[GGA-PBEsol] Ga4Al2N5P in Cm, neutral Ga monovacancy (VGa) (site 1 of 4), 36-atom cell, chemical potentials of the pure elements: energy of formation = 5.47 eV
[r2SCAN meta-GGA] CsLi2YBr6 in P1, neutral Br monovacancy (VBr) (site 4 of 6), 30-atom cell, chemical potentials of the pure elements: energy of formation = 4.33 eV
[vdW-DF2] InAl2P3 in R3, neutral P vacancy (site 4 of 4), 48-atom cell, from the pure elements (remark: doubtful: it includes the strain energy of another functional's geometry): energy of formation = 3.35 eV
[MS-PBEl] Ga7P3As2Sb2 in P1, neutral Sb monovacancy (VSb) (site 1 of 2), 28-atom cell, chemical potentials of the pure elements (remark: doubtful: it includes the strain energy of another functional's geometry): energy of formation = 2.68 eV
[GGA-PBEsol] La2Sc2Ge2N in I4/mmm, neutral Sc monovacancy (VSc), 35-atom cell, chemical potentials of the pure elements: energy of formation = 3.07 eV
[GGA-PBEsol] Ti2Al2Hf2C5 in R-3m, neutral Hf monovacancy (VHf), 33-atom cell, chemical potentials of the pure elements: energy of formation = 7.22 eV
[BEEF-vdW] TiPd6Ni in P4/mmm, neutral Pd monovacancy (VPd) (site 2 of 2), 32-atom cell, chemical potentials of the pure elements (remark: doubtful: it includes the strain energy of another functional's geometry): energy of formation = 1.04 eV
[SCAN+rVV10] In7GaSe6S2 in P1, neutral In vacancy (site 5 of 7), 32-atom cell, from the pure elements (remark: doubtful: it includes the strain energy of another functional's geometry): energy of formation = 2.50 eV
[r2SCAN meta-GGA] Mo5CuAl2 in P-4m2, neutral Cu-on-Al antisite defect (CuAl), 32-atom cell, chemical potentials of the pure elements: energy of formation = 1.28 eV
[PET-OMat-S+D3(BJ) (machine-learned potential)] MgAg2GeTe4 in I-42m, neutral Mg-on-Ag antisite defect (MgAg), 32-atom cell, chemical potentials of the pure elements: energy of formation = -1.28 eV
[r2SCAN+SOC] Hf2ZnC in R-3m, neutral Zn monovacancy (VZn), 28-atom cell, chemical potentials of the pure elements (remark: doubtful: it includes the strain energy of another functional's geometry): energy of formation = 1.64 eV
[r2SCAN meta-GGA] Pd4Zn2GaSn in P4/mmm, neutral Pd monovacancy (VPd), 32-atom cell, chemical potentials of the pure elements: energy of formation = 1.00 eV